Relaxed structures from a DFT study of W on Al's site at the 1/2⟨110⟩ 60° dislocation in Al (Fm-3m)

They can include metastable forms and reference structures, such as a clean host or a free molecule. Learned potentials proposed many of the starting structures, and made any amorphous part.

The defect in the dipole's cell (Al629W), relaxed in PBEsol with the first 423 atoms held:
630
Lattice="43.3893 0 -0.7098 1.2841 27.7781 0.7352 0 0 8.5178" pbc="T T T"
Al 42.283 10.453 -0.291
Al 39.009 12.646 -0.262
Al 24.313 5.518 -0.17
Al 40.767 8.048 -0.192
Al 37.442 10.248 -0.186
Al 34.174 12.468 -0.155
Al 36.067 0.99 -0.058
Al 37.671 3.33 -0.068
Al 29.294 5.449 -0.14
Al 34.268 5.519 -0.109
Al 39.254 5.678 -0.104
Al 26.018 7.792 -0.125
Al 30.944 7.769 -0.119
Al 21.109 7.94 -0.125
Al 35.867 7.873 -0.133
Al 27.684 10.086 -0.096
Al 32.569 10.109 -0.125
Al 22.811 10.21 -0.08
Al 41.154 1.187 -0.003
Al 42.734 3.523 -0.03
Al 2.209 8.272 0.344
Al 3.698 10.674 0.251
Al 0.896 5.864 0.652
Al 2.873 1.386 0.794
Al 4.491 3.717 0.83
Al 39.265 24.295 0.781
Al 44.328 24.488 0.819
Al 40.845 26.63 0.753
Al 41.233 19.77 0.943
Al 42.745 22.14 0.854
Al 8.019 1.49 0.991
Al 42.991 15.171 1.014
Al 39.718 17.365 1.043
Al 13.153 1.408 1.09
Al 9.747 3.768 1.118
Al 6.125 5.994 1.135
Al 41.42 12.756 1.096
Al 38.171 14.949 1.142
Al 14.944 3.61 1.175
Al 21.814 5.596 1.242
Al 43.195 8.152 1.166
Al 39.868 10.345 1.187
Al 36.594 12.546 1.214
Al 35.153 3.246 1.332
Al 26.805 5.466 1.262
Al 31.78 5.468 1.298
Al 36.758 5.592 1.316
Al 16.768 5.804 1.251
Al 41.759 5.77 1.322
Al 11.492 6.012 1.274
Al 28.48 7.762 1.299
Al 33.406 7.808 1.298
Al 23.559 7.853 1.292
Al 18.676 8.045 1.302
Al 38.322 7.954 1.264
Al 13.914 8.303 1.338
Al 25.244 10.131 1.331
Al 30.127 10.079 1.312
Al 35.008 10.167 1.269
Al 38.609 1.086 1.392
Al 40.196 3.424 1.367
Al 9.278 8.399 1.398
Al 20.391 10.314 1.353
Al 15.6 10.571 1.396
Al 17.28 12.84 1.433
Al 10.841 10.766 1.463
Al 12.485 13.056 1.479
Al 14.131 15.335 1.505
Al 9.285 15.421 1.545
Al 15.8 17.611 1.541
Al 2.543 26.828 1.519
Al 4.59 8.361 1.597
Al 6.091 10.733 1.584
Al 7.673 13.087 1.55
Al 4.438 15.35 1.617
Al 1.169 17.57 1.647
Al 6.042 17.709 1.586
Al 10.927 17.733 1.557
Al 2.744 19.945 1.594
Al 12.593 20.028 1.586
Al 7.667 20.05 1.58
Al 4.342 22.299 1.57
Al 14.298 22.302 1.631
Al 9.317 22.37 1.6
Al 5.97 24.639 1.578
Al 7.621 26.969 1.622
Al 2.851 12.971 1.67
Al 16.026 24.549 1.694
Al 10.992 24.67 1.651
Al 12.698 26.944 1.728
Al 1.298 10.569 1.763
Al 1.9 3.621 2.147
Al 38.295 26.529 2.14
Al 0.314 1.288 2.159
Al 3.465 5.945 2.217
Al 41.802 24.394 2.223
Al 43.389 26.731 2.198
Al 5.437 1.463 2.298
Al 43.678 19.864 2.326
Al 40.24 22.048 2.268
Al 7.12 3.751 2.441
Al 43.83 12.869 2.449
Al 42.132 17.473 2.403
Al 38.805 19.665 2.425
Al 15.714 1.298 2.523
Al 10.59 1.477 2.476
Al 42.283 10.453 2.548
Al 40.58 15.061 2.495
Al 17.508 3.488 2.596
Al 12.357 3.721 2.583
Al 40.767 8.048 2.648
Al 39.009 12.646 2.577
Al 29.294 5.449 2.7
Al 24.312 5.518 2.669
Al 34.268 5.519 2.73
Al 19.304 5.694 2.663
Al 39.254 5.678 2.736
Al 14.176 5.92 2.684
Al 8.78 6.023 2.666
Al 26.018 7.792 2.714
Al 30.943 7.769 2.72
Al 21.109 7.94 2.714
Al 35.867 7.873 2.706
Al 16.274 8.166 2.736
Al 27.684 10.086 2.743
Al 32.569 10.109 2.714
Al 37.442 10.248 2.653
Al 34.174 12.468 2.684
Al 36.067 0.99 2.781
Al 41.154 1.187 2.837
Al 37.671 3.33 2.771
Al 42.734 3.523 2.809
Al 11.592 8.408 2.785
Al 22.811 10.21 2.76
Al 17.988 10.436 2.791
Al 13.221 10.698 2.846
Al 19.672 12.708 2.832
Al 6.946 8.365 2.88
Al 8.466 10.761 2.934
Al 14.886 12.964 2.875
Al 10.078 13.096 2.929
Al 16.541 15.235 2.907
Al 11.711 15.399 2.942
Al 5.264 13.044 3.023
Al 6.861 15.402 2.995
Al 3.602 17.651 3.031
Al 8.484 17.739 2.988
Al 13.367 17.689 2.969
Al 5.204 20.01 3.003
Al 15.051 19.967 3.008
Al 10.131 20.057 3.002
Al 1.852 22.226 2.984
Al 6.83 22.35 3.002
Al 11.806 22.353 3.037
Al 3.457 24.572 2.968
Al 8.481 24.676 3.034
Al 5.082 26.911 2.983
Al 3.698 10.674 3.091
Al 2.017 15.271 3.087
Al 13.506 24.626 3.097
Al 10.161 26.978 3.105
Al 2.209 8.272 3.184
Al 15.237 26.868 3.173
Al 0.896 5.864 3.491
Al 2.873 1.386 3.633
Al 39.265 24.295 3.62
Al 40.845 26.63 3.592
Al 4.491 3.717 3.669
Al 42.745 22.14 3.694
Al 44.328 24.488 3.658
Al 8.019 1.49 3.83
Al 41.233 19.77 3.782
Al 13.153 1.408 3.929
Al 41.42 12.756 3.935
Al 42.991 15.171 3.853
Al 39.718 17.365 3.882
Al 14.944 3.61 4.014
Al 9.747 3.768 3.958
Al 6.125 5.994 3.974
Al 43.195 8.152 4.005
Al 39.868 10.345 4.027
Al 38.171 14.949 3.981
Al 26.805 5.466 4.102
Al 31.78 5.468 4.137
Al 21.814 5.596 4.082
Al 16.768 5.804 4.09
Al 11.492 6.012 4.114
Al 28.48 7.762 4.138
Al 33.406 7.808 4.137
Al 23.559 7.853 4.131
Al 18.676 8.045 4.142
Al 38.322 7.954 4.104
Al 35.008 10.167 4.108
Al 36.594 12.546 4.053
Al 38.609 1.086 4.231
Al 35.153 3.246 4.171
Al 40.196 3.424 4.206
Al 36.758 5.592 4.155
Al 41.759 5.77 4.161
Al 13.914 8.303 4.177
Al 9.278 8.399 4.238
Al 25.244 10.131 4.17
Al 30.127 10.079 4.152
Al 20.391 10.314 4.192
Al 15.6 10.571 4.235
Al 10.841 10.766 4.302
Al 17.28 12.84 4.272
Al 12.485 13.056 4.318
Al 14.131 15.335 4.344
Al 4.59 8.361 4.436
Al 6.091 10.733 4.423
Al 7.673 13.087 4.389
Al 9.285 15.421 4.384
Al 15.8 17.611 4.38
Al 6.042 17.709 4.425
Al 10.927 17.733 4.397
Al 2.744 19.945 4.433
Al 12.593 20.028 4.425
Al 7.667 20.05 4.419
Al 4.342 22.299 4.409
Al 9.317 22.37 4.44
Al 5.97 24.639 4.417
Al 2.543 26.828 4.358
Al 2.851 12.971 4.509
Al 4.438 15.35 4.456
Al 1.169 17.57 4.487
Al 14.298 22.302 4.47
Al 16.026 24.549 4.533
Al 10.992 24.67 4.49
Al 7.621 26.969 4.461
Al 1.298 10.569 4.602
Al 12.698 26.944 4.567
Al 0.314 1.288 4.998
Al 1.9 3.621 4.986
Al 38.295 26.529 4.98
Al 43.389 26.731 5.037
Al 5.437 1.463 5.137
Al 3.465 5.945 5.056
Al 40.24 22.048 5.107
Al 41.802 24.394 5.062
Al 42.132 17.473 5.243
Al 43.678 19.864 5.165
Al 10.59 1.477 5.316
Al 7.12 3.751 5.281
Al 43.83 12.869 5.289
Al 40.58 15.061 5.334
Al 38.805 19.665 5.265
Al 15.714 1.298 5.362
Al 17.508 3.488 5.436
Al 12.357 3.721 5.422
Al 42.283 10.453 5.387
Al 39.009 12.646 5.417
Al 29.294 5.449 5.539
Al 24.312 5.518 5.508
Al 19.304 5.694 5.502
Al 14.176 5.92 5.523
Al 8.78 6.023 5.506
Al 35.867 7.873 5.545
Al 40.767 8.048 5.487
Al 37.442 10.248 5.493
Al 34.174 12.468 5.523
Al 36.067 0.99 5.62
Al 37.671 3.33 5.61
Al 42.734 3.523 5.648
Al 34.268 5.519 5.57
Al 39.254 5.678 5.575
Al 26.018 7.792 5.553
Al 30.944 7.769 5.56
Al 21.109 7.94 5.553
Al 16.274 8.166 5.576
Al 11.592 8.408 5.624
Al 27.684 10.086 5.582
Al 32.569 10.109 5.554
Al 22.811 10.21 5.599
Al 17.988 10.436 5.63
Al 41.154 1.187 5.676
Al 6.946 8.365 5.72
Al 13.221 10.698 5.685
Al 19.672 12.708 5.671
Al 14.886 12.964 5.714
Al 16.541 15.235 5.746
Al 8.466 10.761 5.773
Al 10.078 13.096 5.768
Al 6.861 15.402 5.835
Al 11.711 15.399 5.781
Al 8.484 17.739 5.827
Al 13.367 17.689 5.809
Al 5.204 20.01 5.842
Al 15.051 19.967 5.847
Al 10.131 20.057 5.841
Al 1.852 22.226 5.823
Al 6.83 22.35 5.841
Al 3.457 24.572 5.807
Al 5.082 26.911 5.823
Al 3.698 10.674 5.93
Al 5.264 13.044 5.863
Al 2.017 15.271 5.926
Al 3.602 17.651 5.871
Al 11.806 22.353 5.877
Al 13.506 24.626 5.936
Al 8.481 24.676 5.873
Al 10.161 26.978 5.945
Al 2.209 8.272 6.023
Al 15.237 26.868 6.012
Al 0.896 5.864 6.33
Al 40.845 26.63 6.432
Al 2.873 1.386 6.472
Al 4.491 3.717 6.508
Al 42.745 22.14 6.533
Al 39.265 24.295 6.459
Al 44.328 24.488 6.497
Al 41.233 19.77 6.622
Al 8.019 1.49 6.669
Al 42.991 15.171 6.692
Al 39.718 17.365 6.722
Al 13.153 1.408 6.769
Al 9.747 3.768 6.797
Al 6.125 5.994 6.814
Al 43.195 8.152 6.845
Al 41.42 12.756 6.775
Al 38.171 14.949 6.82
Al 14.944 3.61 6.853
Al 26.805 5.466 6.941
Al 21.814 5.596 6.921
Al 16.768 5.804 6.929
Al 38.322 7.954 6.943
Al 35.008 10.167 6.948
Al 39.868 10.345 6.866
Al 36.594 12.546 6.893
Al 35.153 3.246 7.01
Al 40.196 3.424 7.046
Al 31.78 5.468 6.976
Al 36.758 5.592 6.995
Al 41.759 5.77 7
Al 11.493 6.012 6.953
Al 28.48 7.762 6.977
Al 33.406 7.808 6.976
Al 23.559 7.853 6.971
Al 18.676 8.045 6.981
Al 13.914 8.303 7.016
Al 25.244 10.131 7.01
Al 30.127 10.079 6.991
Al 20.391 10.314 7.032
Al 38.609 1.086 7.071
Al 9.278 8.399 7.077
Al 15.6 10.571 7.074
Al 10.841 10.766 7.142
Al 17.28 12.84 7.112
Al 7.673 13.087 7.228
Al 12.485 13.056 7.157
Al 14.131 15.335 7.183
Al 9.285 15.421 7.223
Al 15.8 17.611 7.219
Al 10.927 17.733 7.236
Al 4.342 22.299 7.248
Al 2.543 26.828 7.197
Al 4.59 8.361 7.275
Al 6.091 10.733 7.262
Al 2.851 12.971 7.348
Al 4.438 15.35 7.295
Al 1.169 17.57 7.326
Al 6.042 17.709 7.265
Al 2.744 19.945 7.273
Al 12.593 20.028 7.264
Al 7.667 20.05 7.258
Al 14.298 22.302 7.31
Al 9.317 22.37 7.279
Al 5.97 24.639 7.256
Al 10.992 24.67 7.33
Al 7.621 26.969 7.301
Al 1.298 10.569 7.442
Al 16.026 24.549 7.372
Al 12.698 26.944 7.406
Al 0.314 1.288 7.838
Al 1.9 3.621 7.826
Al 38.295 26.529 7.819
Al 3.465 5.945 7.895
Al 40.24 22.048 7.947
Al 41.802 24.394 7.901
Al 43.389 26.731 7.876
Al 5.437 1.463 7.977
Al 43.678 19.864 8.005
Al 7.12 3.751 8.12
Al 43.83 12.869 8.128
Al 42.132 17.473 8.082
Al 38.805 19.665 8.104
Al 15.714 1.298 8.202
Al 10.59 1.477 8.155
Al 40.58 15.061 8.174
Al 17.508 3.488 8.275
Al 12.357 3.721 8.262
Al 19.304 5.694 8.341
Al 8.78 6.023 8.345
Al 14.176 5.92 8.362
Al 16.274 8.166 8.415
Al 11.592 8.408 8.464
Al 17.988 10.436 8.47
Al 13.221 10.698 8.524
Al 19.672 12.708 8.511
Al 6.946 8.365 8.559
Al 8.466 10.761 8.613
Al 14.886 12.964 8.553
Al 10.078 13.096 8.607
Al 16.541 15.235 8.586
Al 11.711 15.399 8.621
Al 13.367 17.689 8.648
Al 3.457 24.572 8.647
Al 5.264 13.044 8.702
Al 6.861 15.402 8.674
Al 3.602 17.651 8.71
Al 8.484 17.739 8.667
Al 5.204 20.01 8.681
Al 15.051 19.967 8.687
Al 10.131 20.057 8.68
Al 1.852 22.226 8.663
Al 6.83 22.35 8.681
Al 11.806 22.353 8.716
Al 8.481 24.676 8.713
Al 5.082 26.911 8.662
Al 2.017 15.271 8.766
Al 13.506 24.626 8.776
Al 10.161 26.978 8.784
Al 15.237 26.868 8.852
Al 25.891 0.863 -0.298
Al 30.964 0.806 -0.187
Al 27.613 3.143 -0.206
Al 22.579 3.281 -0.243
Al 32.636 3.164 -0.123
Al 29.325 12.395 -0.08
Al 30.955 14.711 -0.078
Al 24.487 12.498 -0.042
Al 26.141 14.816 -0.011
Al 27.808 17.107 0.011
Al 29.443 19.329 0.055
Al 24.829 19.644 0.142
W 26.781 21.838 0.188
Al 32.29 21.782 0.195
Al 28.619 23.985 0.267
Al 23.55 24.276 0.279
Al 25.392 26.426 0.344
Al 30.531 26.275 0.402
Al 34.018 24.035 0.629
Al 35.707 26.408 0.661
Al 37.707 21.955 0.798
Al 23.354 0.971 1.105
Al 18.262 1.186 1.106
Al 36.419 19.535 1.132
Al 28.427 0.827 1.152
Al 25.101 3.199 1.187
Al 20.047 3.381 1.174
Al 34.937 17.13 1.222
Al 33.502 0.876 1.304
Al 30.124 3.128 1.252
Al 31.752 12.409 1.308
Al 33.36 14.766 1.285
Al 26.898 12.429 1.359
Al 22.079 12.603 1.393
Al 28.537 14.731 1.378
Al 23.752 14.893 1.433
Al 30.196 17.011 1.38
Al 31.716 19.444 1.44
Al 18.952 15.121 1.471
Al 25.436 17.227 1.469
Al 20.644 17.405 1.517
Al 27.132 19.519 1.532
Al 22.417 19.697 1.564
Al 17.509 19.873 1.584
Al 29.337 21.706 1.56
Al 24.384 21.945 1.604
Al 19.29 22.121 1.635
Al 26.153 24.105 1.647
Al 31.236 23.928 1.718
Al 21.054 24.354 1.705
Al 27.96 26.329 1.77
Al 22.843 26.557 1.775
Al 17.774 26.764 1.767
Al 33.105 26.279 1.967
Al 35.149 21.864 2.076
Al 36.696 24.196 2.145
Al 25.893 0.89 2.538
Al 20.81 1.074 2.526
Al 37.325 17.242 2.543
Al 30.975 0.817 2.649
Al 27.617 3.147 2.631
Al 22.579 3.281 2.596
Al 35.769 14.84 2.633
Al 32.635 3.166 2.717
Al 32.555 17.073 2.733
Al 34.059 19.445 2.722
Al 29.322 12.399 2.758
Al 24.483 12.497 2.798
Al 30.949 14.712 2.761
Al 26.14 14.791 2.824
Al 27.802 17.076 2.844
Al 21.349 14.998 2.872
Al 23.041 17.28 2.918
Al 29.422 19.355 2.924
Al 18.228 17.504 2.952
Al 24.749 19.543 2.995
Al 19.953 19.775 2.994
Al 32.444 21.815 3.035
Al 26.901 21.853 2.975
Al 21.793 22.033 3.052
Al 16.791 22.219 3.057
Al 28.768 24.07 3.138
Al 23.632 24.227 3.104
Al 18.542 24.446 3.123
Al 30.546 26.299 3.234
Al 25.411 26.44 3.187
Al 20.314 26.656 3.188
Al 34.1 24.07 3.465
Al 35.717 26.42 3.499
Al 37.711 21.958 3.644
Al 23.355 0.969 3.947
Al 18.263 1.184 3.945
Al 28.438 0.833 3.995
Al 25.102 3.199 4.027
Al 20.045 3.383 4.012
Al 36.42 19.544 3.972
Al 33.512 0.886 4.148
Al 30.129 3.132 4.093
Al 31.752 12.406 4.147
Al 33.356 14.767 4.123
Al 34.937 17.133 4.062
Al 26.898 12.433 4.202
Al 22.077 12.596 4.233
Al 28.54 14.732 4.218
Al 30.182 17.027 4.217
Al 23.747 14.888 4.274
Al 18.949 15.116 4.311
Al 25.43 17.161 4.317
Al 31.717 19.48 4.269
Al 20.647 17.399 4.36
Al 27.091 19.505 4.384
Al 22.363 19.673 4.412
Al 17.515 19.877 4.427
Al 29.574 21.77 4.43
Al 24.356 21.919 4.454
Al 19.293 22.123 4.477
Al 26.205 24.129 4.507
Al 21.076 24.348 4.537
Al 31.393 24 4.566
Al 27.984 26.375 4.61
Al 22.868 26.541 4.606
Al 17.774 26.764 4.605
Al 33.121 26.302 4.806
Al 35.133 21.868 4.92
Al 36.689 24.195 4.991
Al 25.893 0.882 5.384
Al 20.812 1.076 5.358
Al 22.579 3.281 5.437
Al 37.323 17.245 5.384
Al 30.976 0.819 5.495
Al 27.617 3.147 5.474
Al 35.767 14.842 5.473
Al 32.637 3.167 5.557
Al 29.322 12.398 5.6
Al 24.483 12.496 5.638
Al 30.95 14.712 5.598
Al 32.55 17.079 5.567
Al 34.059 19.444 5.563
Al 26.14 14.783 5.673
Al 21.348 14.998 5.715
Al 27.804 17.072 5.687
Al 29.416 19.368 5.748
Al 23.041 17.277 5.768
Al 18.229 17.506 5.79
Al 24.745 19.544 5.801
Al 19.955 19.777 5.847
Al 32.417 21.803 5.897
Al 26.885 21.88 5.913
Al 21.794 22.032 5.891
Al 16.791 22.219 5.898
Al 28.78 24.076 5.923
Al 23.624 24.233 5.952
Al 18.544 24.445 5.956
Al 25.415 26.434 6.026
Al 20.311 26.659 6.024
Al 30.556 26.303 6.082
Al 34.065 24.07 6.308
Al 35.712 26.417 6.342
Al 37.699 21.959 6.481
Al 28.431 0.823 6.838
Al 23.358 0.964 6.784
Al 18.261 1.187 6.782
Al 36.416 19.544 6.815
Al 30.127 3.129 6.933
Al 25.102 3.195 6.869
Al 20.049 3.38 6.852
Al 34.937 17.133 6.903
Al 33.503 0.877 6.987
Al 26.898 12.425 7.043
Al 31.753 12.407 6.986
Al 33.359 14.768 6.962
Al 22.08 12.602 7.074
Al 28.54 14.725 7.063
Al 23.752 14.888 7.115
Al 30.191 17.015 7.051
Al 31.725 19.443 7.091
Al 18.953 15.121 7.152
Al 25.439 17.218 7.163
Al 20.645 17.405 7.2
Al 27.122 19.535 7.225
Al 22.417 19.698 7.262
Al 17.509 19.874 7.268
Al 29.327 21.735 7.29
Al 24.381 21.96 7.307
Al 19.289 22.121 7.32
Al 31.239 23.945 7.409
Al 26.158 24.119 7.379
Al 21.053 24.355 7.376
Al 27.971 26.327 7.448
Al 22.838 26.561 7.441
Al 17.774 26.764 7.444
Al 33.105 26.284 7.652
Al 35.098 21.868 7.755
Al 36.681 24.191 7.83
Al 20.807 1.077 8.2
Al 37.325 17.242 8.221
Al 35.768 14.839 8.312
Al 32.553 17.073 8.407
Al 34.048 19.449 8.407
Al 21.352 15.006 8.554
Al 23.046 17.29 8.599
Al 18.228 17.511 8.629
Al 19.979 19.787 8.68
Al 21.837 22.047 8.73
Al 16.787 22.22 8.738
Al 18.543 24.448 8.8
Al 20.298 26.667 8.867
